monoclinic CsTlCuCl4 [P21/m, No. 11] by r2SCAN+U+rVV10 -> magnetic moment 0.00 μB per atom